c-In2O3, substitutional Ga on the In site paired with a vacancy on the In sublattice, lowest-energy structure taken separately for each charge by r2SCAN (remark: not checked against measurements) → P_min (q = -3, EF at VBM), lowest principal value of the elastic dipole tensor Pij (P > 0 for expansion) -2.5 eV, intermediate principal double-force moment of the defect (elastic dipole, positive = expansive), charge -3, Fermi level at the top of the valence band -1.3 eV, largest principal elastic dipole component, q = -3, Fermi level referenced to and set at the VBM (positive sign for lattice dilation) 4.3 eV
the aqueous cleavage of the B-N bond of B(NH2)2-NHB(NH2)2 (a cluster model of boron nitride) by H3PO4, 3 further explicit waters, etchant at 1 mol/L, associative path by r2SCAN-D4/SMD//B3LYP-D4 (remark: this method missed its lab check) → G(reactant complex) − G(separated reactants) at 25 °C -11.2 kJ/mol, activation free energy ΔG‡ from the isolated reactants to TS1 at 25 °C (H transfer with formation of the B-O bond) 14.5 kJ/mol, relative Gibbs energy of intermediate 1 (adduct, 25 °C, separated reactants = 0) -63.2 kJ/mol, free energy of the hydrogen-transfer transition state TS2 with respect to the isolated reactants at 25 °C -51.5 kJ/mol, Gibbs free energy of the second intermediate (adduct) relative to the separated reactants at 25 °C -48.3 kJ/mol, Gibbs free energy of TS3 (H transfer) relative to the separated reactants at 25 °C -47.0 kJ/mol
aqueous oxidation of the Si-Si bond of Si(OH)3-SiH2BH3⁻ (a cluster model of boron-doped silicon) by H2O2, oxidation in a single elementary step, 1 molar etchant, 3 more waters included explicitly by ωB97M-V/SMD//B3LYP-D4 (remark: this method missed its lab check) → Gibbs energy of activation at 25 °C taken as the largest increase from the reactants or any preceding minimum 124.4 kJ/mol, log10 of the pseudo-first-order Eyring rate constant per bond in s⁻¹ at 25 °C and 1 mol/L etchant -9.0, per-bond log_10(k_TST/L mol⁻¹ s⁻¹) at 25 °C in the dilute limit -9.0
rutile SnO2 (No. 136), substitutional Co on the Sn site, charge +1, spin 1, about C2v symmetry, nucleus: Sn with 6 O at 2.05 to 2.11 Å, 3.7 Å from the atom with the most spin, mean of 4 alike by DD-PBE0 on HSE06 geometries (remark: the ground state is unsure; the isotropic part lacks core polarization) → isotropic ¹¹⁹Sn hyperfine coupling constant A_iso -9.73 MHz, ¹¹⁹Sn dipolar hyperfine coupling T (A∥ = a_iso + 2T) -0.23 MHz
SnSSe/SnSe2 van der Waals bilayer sliding from AbC AbC to AbC BcA stacking, upper SnSSe layer with S facing SnSe2, Se facing vacuum and Sn in between, stacking sequence read from the bottom up, capital letters denote anions, lattice-matched by strain by r2SCAN+rVV10 (remark: not checked against measurements) → lattice parameter 3.774 Å, equibiaxial strain in the SnSe2 layer -1.08 %, ε_biax of the SnSSe (S-Sn-Se from the bottom) layer 1.02 %, magnitude of the dipole-induced potential step across an isolated SnSSe layer on this lattice 0.300 V, change in the electrostatic potential jump, upper minus lower vacuum 58.0 mV, 2D switchable OOP polarization (half the absolute change in dipole moment per area) 0.257 pC/m
amorphous Ga-Zn mixed oxide with a molar Ga-to-Zn ratio of 2:1, Zn atom (bonded to 4 O; 3.31 Å from the defect) at interstitial H (charge -1; as a hydroxyl; nearest metals Ga at 2.4 Å, Zn at 2.5 Å, Ga at 2.7 Å, Zn at 2.8 Å and Ga at 2.9 Å) by r2SCAN (remark: such values missed their lab check; a learned potential made the glass; metals trap two of the electrons; includes a lasting rearrangement of the glass) → C_Q(⁶⁷Zn) 13.6 MHz, asymmetry ηQ of the quadrupole coupling tensor 0.54
Si0.75Ge0.25(001) channel strained to Si with HfO2/SiO2 as gate dielectric, Si atom (bonded to 1 H at 1.48 Å, 2 Si at 2.35 Å and 1 Ge at 2.39 Å; bonded to the added H; 1.6 Å into the Si0.75Ge0.25 from the Si0.75Ge0.25/SiO2 interface at the channel's upper face) at a Si vacancy with added 2 H (charge -1; spin moment 1 μB; 2.5 Å into the Si0.75Ge0.25 from the Si0.75Ge0.25/SiO2 interface at the channel's upper face) in a stack by PBEsol ΔSCF on HSE06 geometries (remark: atoms' shifts narrowly missed their lab check; one small model of the interface; the alloy is an ordered stand-in; the mean of any spin-split line; the frozen core made Si's shifts 12% too large in test molecules) → Si 2p core-level shift relative to the same atom in the defect-free structure -0.35 eV
P42/nmc-phase HfO2 whose cation sites are 6.25% Sr and whose O sites are 3.12% vacant, the vacancies compensating the dopant, in-plane lattice fixed to the polar phase's (111) plane at 0% biaxial strain, most stable orientation of this phase, one Hf30Sr2O62 special quasirandom structure by HSE06 on r2SCAN+rVV10 geometries (remark: not checked against measurements; the tetragonal cell is distorted, and is tetragonal only on average) → HOMO energy relative to the polar Pca2_1 film, anion-aligned -0.05 eV, conduction band minimum relative to that of the polar Pca21 film (aligned at the anions) 0.64 eV
bare β-Ga2O3(010), surface Ga atom (bonded to 3 O, and to Cl of the adsorbate; level with the adsorbate-free surface's top heavy atom; one of 2 alike) beside intact adsorbed HfCl4, coverage 0.73 per nm² by PBEsol ΔSCF on r2SCAN+rVV10 geometries (remark: its lab check passed, but had no case like this; the surface is metastable, as it has a lower form; its calibration, in a metal, may not carry over; at best metastable, as a reacted form is lower; a bond of the surface opens) → Ga 2p3/2 BE (vs. E_vac of the adsorbate-free surface, one-point calibration to experiment) 1123.60 eV
the aqueous cleavage of the Si-N bond of Si(NH2)(OH)2-NH2 (a cluster model of silicon nitride) by water (helped by H3PO4), 3 further explicit waters, etchant at 1 mol/L, associative path by ωB97M-V/C-PCM//B3LYP-D4 (remark: this method missed its lab check; the change with temperature is unreliable; ωB97M-V's Si-N barriers are far below those from measured etch rates) → log10 of the pseudo-first-order Eyring rate constant per bond in s⁻¹ at 160 °C and 1 mol/L etchant 9.2
elementary step CHOH* + * → CH* + OH* on Ir(100) by RPBE//rev-vdW-DF2 (remark: not checked against measurements) → ΔEr (each adsorbed species calculated separately) -0.69 eV
the aqueous cleavage of the Si-O bond of Si(CH2OH)(OH)2-OSiH3 (a cluster model of a low-k film or a silane's monolayer) by HF, 3 further explicit waters, etchant at 1 mol/L, associative path by r2SCAN-D4/SMD//B3LYP-D4 (remark: this method missed its lab check) → Gibbs energy of activation at 25 °C taken as the largest increase from the reactants or any preceding minimum 39.0 kJ/mol, log10 of the pseudo-first-order Eyring rate constant per bond in s⁻¹ at 25 °C and 1 mol/L etchant 6.0
cyclo[C(CHCH)CH(O)CHCHCH](ads) + O(ads) → cyclo[C(CHC)CH(O)CHCHCH](ads) + OH(ads) on Rh(100) by rev-vdW-DF2 (remark: this method missed its lab check) → reaction barrier referenced to the separately adsorbed reactants 0.81 eV
HfSiO4 (I41/amd), P on Si's site next to a vacancy of Si, charge -3, C1 symmetry, atom: the defect's P, with 4 O as neighbours by r2SCAN (remark: the structure may be metastable in r2SCAN) → Einstein frequency along the stiffest axis (all other atoms fixed) 820 cm-1, second-highest vibrational wavenumber from the single-atom partial Hessian (all other atoms frozen) 721 cm-1, ν̃_E (softest axis, all other atoms fixed) 707 cm-1
cubic CeO2 (No. 225), CaF2-type, under pure shear stress on (001) along [100] by r2SCAN (remark: past the first instability in r2SCAN) → strain normal to the shear plane at 49% shear strain 10.3 %
reaction Ir(CH2CHCH2)(CH2CCH2)* → Ir(CH2CHCH2)* + CH2CCH2* on Si-terminated IrSi(011) (axes b < a < c) precovered with 15.3 Si per nm², A = 1.57 nm² by rev-vdW-DF2 (remark: this method puts whole depositions too far uphill; the surface itself rearranges; an adsorbed state may be short-lived; the layer is metastable) → ΔEr (each adsorbed species calculated separately) -1.64 eV
alpha-quartz GeO2 (No. 152), substitutional N on the O site paired with substitutional Y on the Ge site, charge +1, spin 1/2, about C1 symmetry, nucleus: Y with 5 O at 2.05 to 2.81 Å and 1 N at 2.37 Å, part of the defect, 2.37 Å from the atom with the most spin by r2SCAN on HSE06 geometries (remark: a lower, rearranged state exists) → N↑ − N↓ in the atom's Voronoi cell 0.004 electrons
hexagonal CrSi2 (No. 180), C40, tension ∥ [2-1-10], all other σij = 0 by PBEsol (remark: the same calculation in r2SCAN missed its lab check) → ideal tensile strength σ_ideal at the first Cauchy stress maximum 32.5 GPa
amorphous In-Ga mixed oxide with a molar In-to-Ga ratio of 1:1, In atom (bonded to 6 O at 2.07 to 2.48 Å), quenched sample no. 5, free of defects by HSE06 on r2SCAN geometries (remark: such values missed their lab check, which had only other elements; a learned potential made the glass) → nuclear quadrupole interaction constant C_Q(¹¹⁵In) 168 MHz
osmium-doped 2H-MoS2 (P63/mmc) at a doping level of 7.7×10²⁰ atoms/cm³ (4.17% Mo-site substitution), bulk, supercell with neutral dopants, fixed undoped r2SCAN+rVV10 lattice, Wyckoff site symmetry mm2, spin-orbit coupling omitted by HSE06 on r2SCAN+rVV10 geometries (remark: not checked against measurements) → calculated host Eg without dopants 1.489 eV, calculated HOMO–LUMO gap of the doped supercell over the sampled k-points 0.969 eV
SiH(CH3)(OH)2 + H2O → SiH(OH)3 + CH4 (gas-phase protonolysis) by transition-state theory with Eckart tunneling on PBE0-D3(BJ)//ωB97X-D3(BJ) (remark: the same calculation in ωB97M-V missed its lab check on rates) → base-10 logarithm of the limiting high-pressure rate constant k∞ in cm³ molecule⁻¹ s⁻¹ at 100 °C -34.6, base-10 logarithm of the limiting high-pressure rate constant k∞ in cm³ molecule⁻¹ s⁻¹ at 200 °C -30.5, base-10 logarithm of the limiting high-pressure rate constant k∞ in cm³ molecule⁻¹ s⁻¹ at 300 °C -27.8, base-10 logarithm of the limiting high-pressure rate constant k∞ in cm³ molecule⁻¹ s⁻¹ at 400 °C -25.8
dissociation of adsorbed SiFI3 into adsorbed SiI3 and adsorbed F on the Si-terminated (021) surface of ZrSi2 (c < a < b setting) by rev-vdW-DF2 (remark: this method missed its lab check; the path may rise further; only an estimate, as no saddle converged; further bonds break past the saddle) → barrier height from the adsorbed reactant to the transition state 0.01 eV, TS energy vs. gas-phase reactant -0.81 eV
splitting of surface-bound AlI3 into surface-bound AlI2 and I on the Al/Ir-terminated (110) face of IrAl already carrying 15.6 adsorbed iridium atoms per square nanometer, A = 1.02 nm² by r2SCAN+rVV10//rev-vdW-DF2 (remark: the same calculation in rev-vdW-DF2 missed its lab check on clean surfaces' barriers) → TS energy vs. gas-phase reactant -3.85 eV
Al0.25Ga0.75N coherently grown on (0001)-oriented GaN, N atom (bonded to 3 Ga at 1.86 to 2.02 Å and 1 Al at 1.91 Å; 3.2 Å from the defect's centre; 1.7 Å into the Al0.25Ga0.75N from the interface at the N face (000-1) of GaN) at an N vacancy (charge +3; 1.6 Å into the Al0.25Ga0.75N from the interface at the N face (000-1) of GaN) in a stack by r2SCAN ΔSCF on HSE06 geometries (remark: atoms' shifts narrowly missed their lab check; one small model of the interface; the alloy is an ordered stand-in) → N 1s core-level shift relative to the same atom in the defect-free structure 1.26 eV